Simulation summary

clean (0001) surface of β-Si3N4, C atom (in CHF; bonded to H and F, and to N of the surface) of reacted CHF3 (split into CHF (on N) and 2 × F (on Si)), coverage 0.67 per nm² by r2SCAN ΔSCF on r2SCAN+rVV10 geometries (remark: its lab check passed, but had no case like this; the surface is metastable, as it has a lower form; other products may be lower; less sure, as electrons probably drifted into a level that the hole pulls down) => core-level C 1s binding energy (from the vacuum level of the adsorbate-free surface, calibrated to one measured line) 294.05 eV
Be-doped AlAs (F-43m, 6.25% of Al sites substituted, 1.4×10²¹ cm⁻³), periodic array of neutral dopants, at the undoped r2SCAN lattice, no spin-orbit coupling by TASK on r2SCAN geometries (remark: not checked against measurements) => dopant scattering potential for holes (rms matrix element times cell volume, between states 0.78 Å⁻¹ apart and 0.18 eV from the band edge) 42 eV Å³
H2O2 adsorbate on Ir(111) with a preadsorbed Me-amd density of 2.5 nm⁻², 1.61 nm² cell, Me-amd: N,N'-dimethylacetamidinate by rev-vdW-DF2 => O-H bond length within the adsorbate 1.00 Å, O-O bond length within the adsorbate 1.47 Å
amorphous In-Zn-O with In:Zn = 2:1, In atom (bonded to 5 O; 2.64 Å from the defect) at interstitial H (charge -1; as a hydroxyl; nearest metals Zn at 2.2 Å, In at 2.3 Å, In at 2.4 Å, In at 2.6 Å and Zn at 2.7 Å) by r²SCAN (remark: such values missed their lab check, which had only other elements; a learned potential made the glass; it may ionize in a larger cell; metals trap two of the electrons, and in HSE06 such forms are almost never as stable as charge +1; includes a lasting rearrangement of the glass) => quadrupole coupling C_Q of ¹¹⁵In 154 MHz, field-gradient asymmetry η 0.78
hydroxylated monoclinic HfO2(-111) with terminal and bridging OH densities of 2.3 and 2.3 nm⁻² respectively, band of the bend of OH bonded to two Hf (mixed with the symmetric Hf-O stretch of OH bonded to two Hf; the 6th highest in wavenumber of 6 such; one mode per cell) at the reacting site after the step O-H* + TaCl5 → O-TaCl4* + HCl, 1.3 nm² cell by rev-vdW-DF2 (remark: not checked against measurements; the product may have lower forms; less sure, as it couples to atoms that were held) => infrared intensity (per cell, field normal to the surface) 0.5 km/mol
amorphous In-Ga-Zn-O (In:Ga:Zn = 3:1:2), O atom (of a hydroxyl; neighbours Ga at 1.83 Å (which has 4 O), In at 2.19 Å (6 O); H at 0.973 Å; 0.97 Å from the defect) at interstitial H (charge -1; as a hydroxyl; nearest metals Ga at 2.3 Å, In at 2.6 Å, In at 2.8 Å, In at 2.8 Å and Ga at 3.0 Å) by HSE06 on r2SCAN geometries (remark: such values missed their lab check; a learned potential made the glass; it may ionize in a larger cell; metals trap two of the electrons, and in HSE06 such forms are almost never as stable as charge +1; the sign means little, as η is near 1) => quadrupole coupling C_Q of ¹⁷O -5.88 MHz, field-gradient asymmetry η 0.96
interstitial H in the HfO2/Si(001) interface region, 0.1 Å into the amorphous HfO2 from interface 2, the lower (001) face of Si against HfO2, bonded to 2 Si at charge +1, bonded to 1 Si at charge -1 by HISS (remark: one site in one model; shallow levels aren't counted) => stable charge with the Fermi level at the VBM of Si 1 e, stable charge with the Fermi level at the CBM of Si -1 e
amorphous In-Zn oxide (In:Zn = 1:5), O atom (bonded to 4 Zn; 2.97 Å from the defect) at an O vacancy holding one H (charge -1; as H on metal; the missing O was bonded to 1 In and 3 Zn; nearest metals Zn at 1.8 Å, Zn at 2.0 Å, Zn at 2.2 Å, In at 2.7 Å and Zn at 3.0 Å) by r²SCAN (remark: such values missed their lab check; a learned potential made the glass; it may ionize in a larger cell; metals trap two of the electrons, and in HSE06 such forms are almost never as stable as charge +1; includes a lasting rearrangement of the glass) => quadrupole coupling C_Q of ¹⁷O 3.34 MHz, field-gradient asymmetry η 0.48
amorphous In-Ga-O with In:Ga = 2:1, O atom (bonded to 4 In; to 3 In and 1 Ga without the defect; 3.23 Å from the defect) at interstitial H (charge -1; as a hydroxyl; nearest metals In at 2.4 Å, Ga at 2.4 Å, In at 2.6 Å, In at 2.6 Å and In at 3.1 Å) by r²SCAN (remark: such values missed their lab check; a learned potential made the glass; metals trap two of the electrons, and in HSE06 such forms are almost never as stable as charge +1; includes a lasting rearrangement of the glass; the sign means little, as η is near 1) => quadrupole coupling C_Q of ¹⁷O -2.74 MHz, field-gradient asymmetry η 0.97
indium phosphide (InP), (O_P + O_P) complex, charge +1, spin 1/2, about Cs symmetry, nucleus: P with 4 In at 2.55 to 2.58 Å, 6.14 Å from the atom with the most spin by PBEsol on HSE06 geometries (remark: this charge is never the stable one) => net spin on the atom (in its Voronoi cell) 0.011 electrons
monoclinic zirconia, (N_O + F_i) complex, charge -1, spin 1/2, on the O site with 3 Zr at a mean 2.09 Å, about C1 symmetry, nucleus: Zr with 6 O at 2.08 to 2.32 Å, 1 N at 2.12 Å and 1 F at 2.28 Å, 2.12 Å from the atom with the most spin by HSE (remark: this charge is never the stable one; the isotropic part lacks core polarization) => axial ⁹¹Zr hyperfine coupling b (A∥ = a + 2b) -2.85 MHz
amorphous In-Ga oxide (In:Ga = 1:2), Ga atom (bonded to 5 O at 1.91 to 2.03 Å), defect-free, quenched sample 4 by LAK on r2SCAN geometries (remark: such values missed their lab check; a learned potential made the glass) => quadrupole coupling C_Q of ⁷¹Ga -13.8 MHz
magnesium oxide (MgO), (Ti_Mg + V_O) complex, charge 0, spin 1, about C4v symmetry by r2SCAN on HSE06 geometries => net spin on all the Mg atoms 0.15 electrons, net spin on all the O atoms 0.22 electrons, net spin on all the Ti atoms 1.63 electrons
amorphous InGaZnO4 of low density (5.53 g/cm³), O atom (neighbours Ga at 1.91 Å (which has 5 O), Zn at 1.97 Å (4 O), Zn at 2.13 Å (4 O), In at 2.15 Å (5 O)), defect-free, quenched sample 5, 1 eV broadening, energy scale calibrated to ZnO's measured peak by LAK with a full core hole on r2SCAN geometries (remark: not checked against measurements; a learned potential made the glass) => peak cross-section of the O K-edge absorption (the only peak) 1.18 Mb
Ge(111) surface with each topmost Ge atom bonded to one H atom, etch step (*Ge)2Ge(OH)2 + H2O(g) → (*Ge)Ge(OH)3 + *GeH (H2O breaking the Ge-Ge back bond; once the site has reacted with 1 H2O), 1.25 nm² cell by rev-vdW-DF2//r2SCAN+rVV10 (remark: not checked against measurements) => adsorption energy before reaction (negative if bound) -0.47 eV, reaction energy (from the separated reactants to the product) 0.29 eV
GaN(0001), with NH2 on three in four of the top Ga atoms and NH3 on the rest, after replacing 1.0 NH2 per nm² by Cl, 1.05 nm² cell by r2SCAN+rVV10 (remark: the polar slab has an unscreened field) => mean Bader charge (added Cl bonded to 1 Ga) -0.68 e, mean Cl-Ga bond length (added Cl bonded to 1 Ga) 2.306 Å
amorphous Ga-Zn-O with Ga:Zn = 5:1, O atom (bonded to 2 Ga and 1 Zn at 1.82 to 1.99 Å), defect-free, quenched sample 6 by r2SCAN with semicore states (remark: such values missed their lab check; a learned potential made the glass) => quadrupole coupling C_Q of ¹⁷O 6.24 MHz
gaseous B(iPr)3, name: triisopropylborane by r2SCAN-D4//ωB97X-D3(BJ) => adiabatic ionization energy 8.20 eV
aluminum nitride (AlN), (Zr_Al + Zr_Al) complex, charge +1, spin 1/2, about Cs symmetry, nucleus: Zr with 4 N at 2.04 to 2.09 Å, part of the defect and with the most spin, mean of 2 alike by PBEsol on HSE06 geometries => net spin on the atom (in its Voronoi cell) 0.281 electrons
magnesium interstitial in amorphous Ru50Ti50, relaxed from the largest voids, mean over sites by RPBE on r2SCAN geometries (remark: the same calculation in r2SCAN missed its lab check; a learned potential made the glass; single hops understate the barrier to diffusion) => barrier of the easiest single hop 0.75 eV
SiO2 on a 4H-SiC(1-100) substrate, C atom (bonded to 4 Si at 1.89 to 1.99 Å; 3.0 Å from the defect's centre; 1.9 Å into the 4H-SiC from the interface) at a C vacancy (charge 0; 3.7 Å into the 4H-SiC from the interface) in a stack by HSE06 ΔSCF (remark: atoms' shifts narrowly missed their lab check; one small model of the interface) => core-level C 1s binding-energy shift (relative to the same atom without the defect) 0.21 eV
the reaction HCO* → CH* + O* on Si-terminated Mo3Si(110) precovered with 11.1 C per nm², 1.35 nm² cell by harmonic transition-state theory on RPBE//rev-vdW-DF2 (remark: the surface itself rearranges; the layer rearranges into a lower form than its reference; the layer has a lower arrangement that the search missed; counts from the reactant's rearranged layer; may include a further rebuilding of the surface) => log10 of the forward rate constant in s⁻¹ (200 °C) 3.5, log10 of the forward rate constant in s⁻¹ (300 °C) 5.3, log10 of the forward rate constant in s⁻¹ (400 °C) 6.5
the gas-phase protolysis Ta((CH3)3CN)(N(CH3)2)3 + HCOOH → Ta((CH3)3CN)(N(CH3)2)2(HCOO) + HN(CH3)2 by ωB97M-V//ωB97X-D3(BJ) (remark: this method missed its lab check on transition metals' reaction enthalpies) => reaction enthalpy at 298 K -83.8 kJ/mol, Gibbs energy of reaction at 100 °C and 1 bar -83.0 kJ/mol, Gibbs energy of reaction at 200 °C and 1 bar -83.1 kJ/mol, Gibbs energy of reaction at 300 °C and 1 bar -83.2 kJ/mol, Gibbs energy of reaction at 400 °C and 1 bar -83.3 kJ/mol
fluorinated α-Al2O3(0001), with 15.3 bridging F per nm², recoil ejection of AlF3 from the surface, kick along the outward normal to the group AlF3 as a whole with ligands that it shared with its neighbours, which has 3 Al-O and 3 F-Al bonds to the surface and whose Al lies 0.84 Å below the highest atom, 1.37 nm² cell at 0 K, one trajectory after a recoil of 6.572 eV by r2SCAN molecular dynamics (remark: may be off, as the trajectory didn't conserve energy well) => greatest force pulling the AlF3 back 6.98 eV/Å, rise of the AlF3 at the greatest force 0.450 Å, angle of its flight from the normal (as the AlF3 comes clear) 1 degrees, kinetic energy of its lateral motion (as the AlF3 comes clear) 0.00 eV, kinetic energy of its rotation and vibration (as the AlF3 comes clear) 0.57 eV, kinetic energy of the slab (as the AlF3 comes clear) 0.79 eV
rutile TiO2 [P42/mnm], Ta on Ti's site, charge 0, spin 1/2, about C2v symmetry, nucleus: Ti with 6 O at 1.92 to 2.00 Å, 3.56 Å from the atom with the most spin, mean of 2 alike by HSE (remark: hardly checked against measurements for such a metal; the defect's images may have set the spin's place; the orbital term is left out, and may be large) => axial ⁴⁷Ti hyperfine coupling b (A∥ = a + 2b) -0.40 MHz
B_Si at the coincidence interface of tetragonal WSi2(110) with 3C-SiC(111) terminated by Si, one solute atom per 0.71 nm², matched at 4:9 surface cells, rotated by 0.2°, SiC strained by -1.7% and -2.5% by r²SCAN (remark: not checked against measurements; an idealized interface, with no sites tried inside the SiC) => segregation energy from a substitutional site in bulk WSi2 (negative if bound) (most stable site) 0.09 eV
gas-phase dissociation NbCl4(SMe)⁺ → NbCl4 + SMe⁺ (rearranged) by ωB97M-V//ωB97X-D3(BJ) (remark: not checked against measurements) => dissociation energy at 0 K 0.96 eV
reaction ScCp3(g) + 5/2 SiH2Cl2(g) → ScSi(s) + 3 CpH(g) + 3/2 SiHCl3(g) + 1/2 HCl(g) by ωB97M-V with measured sublimation enthalpies and rev-vdW-DF2's formation energy of the solid (remark: this method missed its lab check) => reaction enthalpy at 298 K 1.78 eV
cubic boron nitride, interstitial Si diffusion, path: the lowest for long-range travel, charge 0 by r²SCAN (remark: a rival form or path lies close; not checked against measurements) => migration barrier at a hydrostatic volume change of -1.5% 5.890 eV, migration barrier at a hydrostatic volume change of +1.5% 5.686 eV, migration barrier at -2% biaxial strain in the (001) plane in the most favourable orientation 6.561 eV, migration barrier at +2% biaxial strain in the (001) plane in the most favourable orientation 5.794 eV, migration barrier at -1% strain under uniaxial stress along [110] in the most favourable orientation 5.650 eV, migration barrier at +1% strain under uniaxial stress along [110] in the most favourable orientation 5.440 eV
GdScO3 perovskite, (110) film at 0% biaxial strain, space group P-1 by HSE06 on r2SCAN+rVV10 geometries (remark: not checked against measurements; 4f levels left out) => calculated band gap 6.25 eV
amorphous Ga-Zn oxide (Ga:Zn = 1:2), O atom (bonded to 1 Ga and 3 Zn; 3.90 Å from the defect) at interstitial H (charge +1; as a hydroxyl; nearest metals Zn at 2.3 Å, Zn at 2.4 Å, Ga at 2.6 Å, Zn at 2.7 Å and Zn at 3.1 Å) by LAK on r2SCAN geometries (remark: such values missed their lab check; a learned potential made the glass; includes a lasting rearrangement of the glass; the sign means little, as η is near 1) => quadrupole coupling C_Q of ¹⁷O -2.97 MHz
the second transition state in the aqueous oxidation of the Ge-Ge bond of Ge(GeH3)2(OH)-GeH3 (a cluster model of germanium) by H2O2 with HF, 3 further explicit waters, etchant at 1 mol/L, its parts already together, multistep oxidation; at this point: Ge-O forms, Ge-Ge breaks, O-O breaks and H transfer by B3LYP-D4/C-PCM => Ge-Ge distance (bond to the leaving group) 2.553 Å, magnitude of the imaginary frequency 509 cm-1